{"compound": "Ni5Sc4Sr(110) surface", "space_group": "P4/mmm", "system": "9.0 Å thick film", "method": "HSE12", "work function [eV]": 3.05}